1. Hf₃Ta₃Si₄ (space group Amm2), under uniaxial strain of +2% in the [100] direction, other dimensions fixed: DFT (r2SCAN) mean nearest-neighbour distance 2.562 Å, minimum first-shell distance around Ta 2.634 Å, longest Ta–X distance (X = first-shell neighbor) 2.756 Å
2. CdZnGe2As4 (space group I-4), +1.6% uniaxial strain along [001], other dimensions held: hybrid DFT (HSE06) mean nearest-neighbour distance 2.483 Å, minimum first-shell distance around Cd 2.634 Å, longest Cd–X distance (X = first-shell neighbor) 2.634 Å
3. TiMoMn₄ (space group F4̄3m), (001) plane strained biaxially by +1.6%, remaining dimensions unchanged: DFT (r2SCAN) mean nearest-neighbour distance 2.484 Å, minimum first-shell distance around Mo 2.771 Å, longest Mo–X distance (X = first-shell neighbor) 2.911 Å
4. LiAg3 (space group Pm-3m), on the lattice of PtAg3: DFT (PBEsol) mean nearest-neighbour distance 2.834 Å, avg. NN distance at the Li site (12 neighbors) 2.834 Å
5. Pt4S5Te3 (space group Pm), +1.5% shear strain between [100] and [010]: r²SCAN+D3(BJ) mean nearest-neighbour distance 2.463 Å, minimum first-shell distance around Te 2.620 Å, longest Te–X distance (X = first-shell neighbor) 2.647 Å
6. NaLaNiCuAs₂ (space group P6̄m2), (0001) plane strained biaxially by +1.6%, remaining dimensions unchanged: DFT (r2SCAN) mean nearest-neighbour distance 2.635 Å, minimum first-shell distance around La 3.052 Å, longest La–X distance (X = first-shell neighbor) 3.294 Å
7. In₂Al₁₀AsP₇Sb₄ (space group Cm), at the lattice parameters of Ga₂Al₁₀AsP₇Sb₄: DFT (r2SCAN) mean nearest-neighbour distance 2.433 Å, avg. NN distance at the In site (4 neighbors) 2.510 Å
8. Cr₅Co (space group Cmmm), at the lattice parameters of V₅Co: DFT (PBEsol) mean nearest-neighbour distance 2.481 Å, mean radius of the first coordination shell around the chromium site 2.609 Å
9. La₂SnBr₂ (space group R3̄m), (0001) plane strained biaxially by +2%, remaining dimensions unchanged: HSE06+D3 mean nearest-neighbour distance 3.153 Å, minimum first-shell distance around La 3.135 Å, longest La–X distance (X = first-shell neighbor) 3.225 Å
10. MnRh₂In (space group P4/mmm), (001) plane strained biaxially by +2%, remaining dimensions unchanged: DFT (r2SCAN) mean nearest-neighbour distance 2.726 Å, minimum first-shell distance around In 2.777 Å, longest In–X distance (X = first-shell neighbor) 3.193 Å
11. KClF₆ (space group R3̄m), (112̄0) plane strained biaxially by +1.6%, remaining dimensions unchanged: hybrid DFT (HSE06) mean nearest-neighbour distance 1.938 Å, minimum first-shell distance around K 3.103 Å, longest K–X distance (X = first-shell neighbor) 3.139 Å
12. Ta₈Hg (space group I4/mmm), at the lattice parameters of Ta₈Zn: DFT (r2SCAN) mean nearest-neighbour distance 2.819 Å, avg. NN distance at the Hg site (14 neighbors) 3.056 Å